Relaxed structures from a DFT study of O2 adsorbed on Ru(10-15) precovered with 1.8 acac per nm²

They can include metastable forms and reference structures, such as a clean host or a free molecule. Learned potentials proposed many of the starting structures, and made any amorphous part.

A slab (C15H21O8Ru100), relaxed in rev-vdW-DF2 with the first 50 atoms held:
144
Lattice="14.2115 0 0 -6.4626 11.9131 0 0 0 25" pbc="T T F"
Ru 7.378 0.919 6
Ru 6.086 3.301 6
Ru 4.793 5.684 6
Ru 3.501 8.067 6
Ru 2.208 10.449 6
Ru 0.273 0.148 6.134
Ru -1.02 2.53 6.134
Ru -2.312 4.913 6.134
Ru -3.605 7.296 6.134
Ru -4.897 9.678 6.134
Ru 4.793 1.058 6.803
Ru 3.501 3.441 6.803
Ru 2.208 5.824 6.803
Ru 0.916 8.206 6.803
Ru -0.377 10.589 6.803
Ru 11.899 0.287 6.937
Ru 10.607 2.67 6.937
Ru 9.314 5.053 6.937
Ru 8.022 7.435 6.937
Ru 6.729 9.818 6.937
Ru 2.208 1.198 7.607
Ru 0.916 3.581 7.607
Ru -0.377 5.963 7.607
Ru -1.669 8.346 7.607
Ru -2.962 10.729 7.607
Ru 9.314 0.427 7.741
Ru 8.022 2.81 7.741
Ru 6.729 5.192 7.741
Ru 5.437 7.575 7.741
Ru 4.144 9.957 7.741
Ru -0.377 1.338 8.411
Ru -1.669 3.72 8.411
Ru -2.962 6.103 8.411
Ru -4.254 8.485 8.411
Ru -5.547 10.868 8.411
Ru 6.729 0.567 8.544
Ru 5.437 2.949 8.544
Ru 4.144 5.332 8.544
Ru 2.852 7.714 8.544
Ru 1.559 10.097 8.544
Ru 11.25 1.477 9.214
Ru 9.957 3.86 9.214
Ru 8.665 6.242 9.214
Ru 7.372 8.625 9.214
Ru 6.08 11.008 9.214
Ru 4.144 0.706 9.348
Ru 2.852 3.089 9.348
Ru 1.559 5.471 9.348
Ru 0.267 7.854 9.348
Ru -1.026 10.237 9.348
Ru 8.659 1.615 10.02
Ru 7.374 3.998 10.045
Ru 6.078 6.382 10.024
Ru 4.799 8.769 10.019
Ru 3.505 11.151 10.022
Ru 1.575 0.86 10.131
Ru 0.288 3.229 10.141
Ru -1.009 5.617 10.135
Ru -2.301 7.997 10.126
Ru -3.592 10.386 10.123
Ru 6.076 1.754 10.762
Ru 4.8 4.139 10.752
Ru 3.504 6.528 10.786
Ru 2.215 8.912 10.76
Ru 0.903 11.293 10.763
Ru 13.182 0.979 10.946
Ru 11.882 3.371 10.942
Ru 9.319 8.133 10.936
Ru 8.024 10.517 10.94
Ru 10.585 5.748 10.969
Ru 0.896 6.658 11.636
Ru -0.397 9.047 11.631
Ru 10.564 1.094 11.73
Ru 3.486 1.867 11.674
Ru 9.268 3.501 11.742
Ru 2.167 4.278 11.663
Ru 8.023 5.908 11.679
Ru 6.711 8.262 11.718
Ru 5.422 10.646 11.716
Ru -1.661 11.43 11.67
Ru 0.896 1.983 12.337
Ru -1.728 6.827 12.327
Ru -2.984 9.166 12.326
Ru -4.283 11.574 12.322
Ru -0.43 4.423 12.377
Ru 7.896 1.21 12.507
Ru 6.748 3.58 12.546
Ru 5.414 6.09 12.513
Ru 4.15 8.373 12.457
Ru 2.788 10.805 12.461
Ru 12.581 2.169 13.13
Ru 11.318 4.578 13.148
Ru 8.78 9.392 13.134
Ru 4.131 3.811 13.181
Ru 9.949 6.986 13.158
Ru 7.408 11.698 13.15
Ru 2.781 6.178 13.287
Ru 1.63 8.569 13.264
Ru 0.317 10.887 13.323
Ru 5.389 1.377 13.421
O 5.787 4.716 13.913
O -1.178 4.556 14.449
O 10.276 3.87 14.783
C -0.987 3.268 14.91
H 9.084 1.454 15.03
H 1.172 3.409 14.959
O 9.102 6.845 14.979
H -1.077 7.774 14.958
O 5.001 1.251 15.077
H 7.211 8.606 15.063
O 7.166 11.2 15.102
C 0.711 8.946 15.186
C 8.21 9.049 15.165
O 0.137 10.178 15.16
C 8.293 10.49 15.238
C 12.115 2.42 15.297
C 10.733 2.771 15.275
O 2.75 6.556 15.292
C 9.319 8.116 15.289
C 3.058 7.82 15.444
C 2.152 8.922 15.382
H 1.666 0.384 15.492
H 5.153 7.331 15.501
C 0.337 3.098 15.607
H 0.329 6.847 15.565
C -0.187 7.813 15.606
H 4.817 9.104 15.553
H 2.609 9.899 15.565
H -3.773 10.86 15.573
H -2.949 9.078 15.677
H 12.382 1.513 15.845
C -4.757 11.256 15.834
C 9.706 1.852 15.859
H 0.484 2.058 15.921
C 4.475 8.109 15.876
C -3.656 8.371 16.126
H -3.144 7.41 16.256
H 10.151 1.012 16.405
H 9.027 2.422 16.509
H 0.351 3.743 16.504
H -0.525 7.996 16.643
H -4.852 11.249 16.936
H 4.503 8.082 16.98
H -3.942 8.764 17.115

A slab (C15H21O8Ru100), relaxed in rev-vdW-DF2 with the first 50 atoms held:
144
Lattice="14.2115 0 0 -6.4626 11.9131 0 0 0 25" pbc="T T F"
Ru 7.378 0.919 6
Ru 6.086 3.301 6
Ru 4.793 5.684 6
Ru 3.501 8.067 6
Ru 2.208 10.449 6
Ru 0.273 0.148 6.134
Ru -1.02 2.53 6.134
Ru -2.312 4.913 6.134
Ru -3.605 7.296 6.134
Ru -4.897 9.678 6.134
Ru 4.793 1.058 6.803
Ru 3.501 3.441 6.803
Ru 2.208 5.824 6.803
Ru 0.916 8.206 6.803
Ru -0.377 10.589 6.803
Ru 11.899 0.287 6.937
Ru 10.607 2.67 6.937
Ru 9.314 5.053 6.937
Ru 8.022 7.435 6.937
Ru 6.729 9.818 6.937
Ru 2.208 1.198 7.607
Ru 0.916 3.581 7.607
Ru -0.377 5.963 7.607
Ru -1.669 8.346 7.607
Ru -2.962 10.729 7.607
Ru 9.314 0.427 7.741
Ru 8.022 2.81 7.741
Ru 6.729 5.192 7.741
Ru 5.437 7.575 7.741
Ru 4.144 9.957 7.741
Ru -0.377 1.338 8.411
Ru -1.669 3.72 8.411
Ru -2.962 6.103 8.411
Ru -4.254 8.485 8.411
Ru -5.547 10.868 8.411
Ru 6.729 0.567 8.544
Ru 5.437 2.949 8.544
Ru 4.144 5.332 8.544
Ru 2.852 7.714 8.544
Ru 1.559 10.097 8.544
Ru 11.25 1.477 9.214
Ru 9.957 3.86 9.214
Ru 8.665 6.242 9.214
Ru 7.372 8.625 9.214
Ru 6.08 11.008 9.214
Ru 4.144 0.706 9.348
Ru 2.852 3.089 9.348
Ru 1.559 5.471 9.348
Ru 0.267 7.854 9.348
Ru -1.026 10.237 9.348
Ru 8.67 1.618 10.028
Ru 7.375 4.001 10.027
Ru 6.079 6.388 10.008
Ru 4.799 8.772 10.026
Ru 3.507 11.157 10.021
Ru 1.581 0.858 10.134
Ru 0.286 3.235 10.121
Ru -1.019 5.612 10.124
Ru -2.305 8 10.139
Ru -3.59 10.379 10.142
Ru 2.21 8.916 10.748
Ru 6.064 1.757 10.753
Ru 4.782 4.128 10.751
Ru 3.499 6.518 10.776
Ru 0.902 11.299 10.777
Ru 10.601 5.742 10.928
Ru 9.294 8.131 10.94
Ru 13.18 0.998 10.95
Ru 11.881 3.357 10.952
Ru 8.008 10.516 10.951
Ru 0.877 6.633 11.612
Ru -0.406 9.041 11.64
Ru 10.586 1.112 11.717
Ru 3.513 1.909 11.668
Ru 9.275 3.489 11.724
Ru 2.214 4.278 11.666
Ru 7.953 5.869 11.729
Ru 6.703 8.278 11.726
Ru 5.414 10.655 11.721
Ru -1.664 11.44 11.666
Ru 0.89 2.042 12.328
Ru -0.411 4.401 12.329
Ru -1.683 6.747 12.324
Ru -4.315 11.595 12.325
Ru -3.032 9.165 12.386
Ru 2.821 10.783 12.448
Ru 7.94 1.251 12.483
Ru 6.646 3.605 12.49
Ru 5.4 5.98 12.472
Ru 4.098 8.391 12.454
Ru 11.286 4.577 13.111
Ru 9.966 6.893 13.128
Ru 8.72 9.36 13.137
Ru 7.41 11.761 13.101
Ru 12.614 2.209 13.168
Ru 1.538 8.553 13.234
Ru 2.862 6.245 13.276
Ru 0.335 10.896 13.286
Ru 5.464 1.377 13.411
Ru 4.138 3.845 13.402
O -3.8 9.28 14.461
O 13.026 0.837 14.803
O 11.479 3.196 14.752
O 7.611 8.702 14.772
H 6.381 6.271 14.898
C -3.674 7.981 14.907
H -1.541 8.017 14.922
H 3.555 10.93 14.98
O 5.208 1.158 15.075
O 3.785 3.726 15.065
O 3.283 6.923 15.208
C 8.019 7.574 15.248
C 1.803 9.684 15.225
O 0.896 10.683 15.198
H 8.944 3.497 15.294
C 9.387 7.179 15.281
C 1.984 7.08 15.369
C 1.298 8.353 15.396
H 1.667 4.943 15.527
H 0.151 5.913 15.514
H 3.901 9.248 15.53
C -2.362 7.738 15.601
H 0.232 8.294 15.624
C 3.201 10.09 15.603
C 10.825 2.598 15.706
C 6.948 6.671 15.769
C 12.326 0.588 15.869
C 1.195 5.88 15.855
H 9.608 6.278 15.855
H -2.248 6.684 15.888
H 6.212 10.394 15.934
C 9.576 3.274 16.172
C 11.263 1.4 16.288
H 7.337 5.821 16.343
H 6.22 7.241 16.364
H -2.296 8.375 16.502
H 9.828 4.237 16.649
H 3.171 10.451 16.648
C 6.257 11.264 16.61
H 9.012 2.66 16.883
H 7.31 11.355 16.926
H 1.205 5.886 16.96
H 10.693 1.046 17.146
H 5.628 11.088 17.49

A slab (C15H21O8Ru100), relaxed in rev-vdW-DF2 with the first 50 atoms held:
144
Lattice="14.2115 0 0 -6.4626 11.9131 0 0 0 25" pbc="T T F"
Ru 7.378 0.919 6
Ru 6.086 3.301 6
Ru 4.793 5.684 6
Ru 3.501 8.067 6
Ru 2.208 10.449 6
Ru 0.273 0.148 6.134
Ru -1.02 2.53 6.134
Ru -2.312 4.913 6.134
Ru -3.605 7.296 6.134
Ru -4.897 9.678 6.134
Ru 4.793 1.058 6.803
Ru 3.501 3.441 6.803
Ru 2.208 5.824 6.803
Ru 0.916 8.206 6.803
Ru -0.377 10.589 6.803
Ru 11.899 0.287 6.937
Ru 10.607 2.67 6.937
Ru 9.314 5.053 6.937
Ru 8.022 7.435 6.937
Ru 6.729 9.818 6.937
Ru 2.208 1.198 7.607
Ru 0.916 3.581 7.607
Ru -0.377 5.963 7.607
Ru -1.669 8.346 7.607
Ru -2.962 10.729 7.607
Ru 9.314 0.427 7.741
Ru 8.022 2.81 7.741
Ru 6.729 5.192 7.741
Ru 5.437 7.575 7.741
Ru 4.144 9.957 7.741
Ru -0.377 1.338 8.411
Ru -1.669 3.72 8.411
Ru -2.962 6.103 8.411
Ru -4.254 8.485 8.411
Ru -5.547 10.868 8.411
Ru 6.729 0.567 8.544
Ru 5.437 2.949 8.544
Ru 4.144 5.332 8.544
Ru 2.852 7.714 8.544
Ru 1.559 10.097 8.544
Ru 11.25 1.477 9.214
Ru 9.957 3.86 9.214
Ru 8.665 6.242 9.214
Ru 7.372 8.625 9.214
Ru 6.08 11.008 9.214
Ru 4.144 0.706 9.348
Ru 2.852 3.089 9.348
Ru 1.559 5.471 9.348
Ru 0.267 7.854 9.348
Ru -1.026 10.237 9.348
Ru 8.667 1.615 10.028
Ru 7.377 4.007 10.035
Ru 6.079 6.383 10.015
Ru 4.794 8.773 10.017
Ru 3.512 11.155 10.022
Ru 1.577 0.856 10.135
Ru 0.287 3.236 10.122
Ru -1.019 5.611 10.12
Ru -2.307 8.005 10.131
Ru -3.591 10.391 10.141
Ru 6.065 1.76 10.752
Ru 4.78 4.129 10.755
Ru 3.502 6.514 10.774
Ru 2.195 8.91 10.769
Ru 0.905 11.297 10.764
Ru 11.886 3.357 10.947
Ru 9.299 8.124 10.947
Ru 8.016 10.517 10.944
Ru 13.174 0.991 10.957
Ru 10.586 5.738 10.954
Ru 0.891 6.629 11.612
Ru -0.398 9.044 11.632
Ru 10.582 1.107 11.72
Ru 3.506 1.899 11.67
Ru 9.277 3.483 11.718
Ru 2.218 4.282 11.673
Ru 7.991 5.876 11.737
Ru 6.685 8.254 11.725
Ru 5.421 10.648 11.722
Ru -1.66 11.444 11.664
Ru 0.89 2.036 12.328
Ru -0.407 4.395 12.325
Ru -1.69 6.736 12.311
Ru -4.311 11.59 12.332
Ru -2.997 9.135 12.369
Ru 7.928 1.225 12.491
Ru 6.65 3.608 12.49
Ru 5.351 5.99 12.49
Ru 4.071 8.379 12.467
Ru 2.815 10.789 12.455
Ru 11.299 4.561 13.103
Ru 10.028 6.987 13.147
Ru 8.668 9.377 13.145
Ru 7.418 11.748 13.117
Ru 12.609 2.207 13.159
Ru 1.564 8.572 13.246
Ru 2.888 6.274 13.312
Ru 0.323 10.898 13.299
Ru 5.463 1.398 13.406
Ru 4.136 3.818 13.413
O -3.234 8.479 14.44
O 11.428 3.189 14.736
O 12.9 0.789 14.797
O 8.962 6.485 14.853
C -4.219 9.329 14.896
H -2.931 11.072 14.91
H 8.697 3.184 15.007
H 6.266 6.79 15.047
O 5.2 1.144 15.069
O 3.822 3.732 15.08
H 0.03 4.807 15.078
O 2.174 6.286 15.229
C 0.531 8.062 15.181
H -0.554 8.213 15.184
O 0.562 10.44 15.194
C 8.264 7.47 15.313
C 8.702 8.825 15.32
C 1.311 9.297 15.251
C 0.957 6.718 15.367
C 10.636 2.566 15.563
H 5.744 10.278 15.602
C -3.672 10.571 15.551
C 12.031 0.481 15.72
H 3.157 10.272 15.699
C -0.046 5.675 15.759
H -1.076 6.054 15.762
H -4.471 11.286 15.79
C 9.357 3.249 15.898
C 6.929 7.098 15.882
H 8.094 9.52 15.9
H 3.173 8.509 16.028
C 10.954 1.299 16.08
H 9.518 4.324 16.074
C 2.567 9.424 16.073
H 6.451 7.921 16.427
C 5.784 11.067 16.374
H 7.035 6.219 16.535
H -3.155 10.29 16.486
H 8.842 2.784 16.747
H 10.269 0.898 16.826
H 0.216 5.308 16.766
H 6.792 11.046 16.82
H 2.292 9.624 17.125
H 5.043 10.86 17.154

A slab (C15H21O8Ru100, net moment 1.8 μB), relaxed in rev-vdW-DF2 with the first 50 atoms held:
144
Lattice="14.2115 0 0 -6.4626 11.9131 0 0 0 25" pbc="T T F"
Ru 7.378 0.919 6
Ru 6.086 3.301 6
Ru 4.793 5.684 6
Ru 3.501 8.067 6
Ru 2.208 10.449 6
Ru 0.273 0.148 6.134
Ru -1.02 2.53 6.134
Ru -2.312 4.913 6.134
Ru -3.605 7.296 6.134
Ru -4.897 9.678 6.134
Ru 4.793 1.058 6.803
Ru 3.501 3.441 6.803
Ru 2.208 5.824 6.803
Ru 0.916 8.206 6.803
Ru -0.377 10.589 6.803
Ru 11.899 0.287 6.937
Ru 10.607 2.67 6.937
Ru 9.314 5.053 6.937
Ru 8.022 7.435 6.937
Ru 6.729 9.818 6.937
Ru 2.208 1.198 7.607
Ru 0.916 3.581 7.607
Ru -0.377 5.963 7.607
Ru -1.669 8.346 7.607
Ru -2.962 10.729 7.607
Ru 9.314 0.427 7.741
Ru 8.022 2.81 7.741
Ru 6.729 5.192 7.741
Ru 5.437 7.575 7.741
Ru 4.144 9.957 7.741
Ru -0.377 1.338 8.411
Ru -1.669 3.72 8.411
Ru -2.962 6.103 8.411
Ru -4.254 8.485 8.411
Ru -5.547 10.868 8.411
Ru 6.729 0.567 8.544
Ru 5.437 2.949 8.544
Ru 4.144 5.332 8.544
Ru 2.852 7.714 8.544
Ru 1.559 10.097 8.544
Ru 11.25 1.477 9.214
Ru 9.957 3.86 9.214
Ru 8.665 6.242 9.214
Ru 7.372 8.625 9.214
Ru 6.08 11.008 9.214
Ru 4.144 0.706 9.348
Ru 2.852 3.089 9.348
Ru 1.559 5.471 9.348
Ru 0.267 7.854 9.348
Ru -1.026 10.237 9.348
Ru 8.67 1.621 10.023
Ru 7.388 4.007 10.024
Ru 6.082 6.387 10.021
Ru 4.801 8.776 10.014
Ru 3.5 11.147 10.006
Ru 1.572 0.859 10.128
Ru 0.281 3.24 10.131
Ru -1.014 5.619 10.124
Ru -2.303 8 10.115
Ru -3.603 10.377 10.117
Ru 6.069 1.76 10.779
Ru 4.783 4.139 10.778
Ru 3.498 6.521 10.792
Ru 2.206 8.914 10.794
Ru 0.908 11.282 10.786
Ru 13.179 0.979 10.947
Ru 11.888 3.367 10.943
Ru 9.305 8.125 10.945
Ru 10.585 5.754 10.955
Ru 8.005 10.508 10.956
Ru 3.487 1.896 11.633
Ru -1.693 11.397 11.606
Ru 10.568 1.1 11.725
Ru 9.287 3.493 11.728
Ru 2.206 4.27 11.662
Ru 7.992 5.878 11.722
Ru 0.889 6.648 11.655
Ru 6.712 8.263 11.711
Ru -0.391 9.058 11.673
Ru 5.427 10.647 11.734
Ru -0.432 4.449 12.325
Ru -1.689 6.799 12.325
Ru -2.982 9.162 12.321
Ru -4.27 11.505 12.309
Ru 0.885 1.993 12.363
Ru 7.94 1.233 12.473
Ru 6.699 3.639 12.46
Ru 5.368 5.983 12.487
Ru 4.1 8.393 12.467
Ru 2.777 10.777 12.482
Ru 12.553 2.236 13.147
Ru 11.295 4.602 13.115
Ru 8.722 9.33 13.103
Ru 7.45 11.756 13.149
Ru 2.896 6.236 13.229
Ru 10.026 6.975 13.158
Ru 1.628 8.559 13.23
Ru 5.431 1.431 13.272
Ru 4.168 3.824 13.324
Ru 0.337 10.967 13.336
O 0.66 1.34 14.434
O 10.326 5.562 14.795
O 8.896 7.985 14.752
C -0.326 2.193 14.885
H 0.968 3.924 14.887
O 6.393 11.268 14.861
H -2.511 9.578 15.022
H 6.186 8.071 15.145
H 3.715 11.519 15.111
C 4.411 0.923 15.216
H 3.324 1.058 15.216
O 4.397 3.303 15.202
O -0.383 11.073 15.248
C 12.161 0.34 15.327
C 12.597 1.695 15.323
C 5.172 2.172 15.262
C -1.612 11.496 15.367
C 0.23 3.433 15.542
H 9.62 3.156 15.634
C 8.129 7.39 15.621
H 7.003 3.189 15.694
C 9.481 5.275 15.745
C -2.614 10.435 15.713
H -3.648 10.802 15.692
H -0.567 4.152 15.78
H 11.994 2.391 15.906
C 4.377 11.88 15.923
H 7.055 1.427 16.033
C 6.885 8.114 16.006
C 6.431 2.33 16.074
C 8.436 6.122 16.137
H 7.091 9.182 16.174
H 10.349 0.801 16.44
C 9.682 3.948 16.401
H 0.748 3.147 16.475
H 4.511 11.037 16.618
H -2.38 10.058 16.724
H 10.694 3.91 16.836
H 7.773 5.742 16.914
H 6.398 7.668 16.88
H 6.164 2.526 17.129
H 8.95 3.755 17.192
O 8.843 1.169 18.616
O 8.2 2.104 19.111
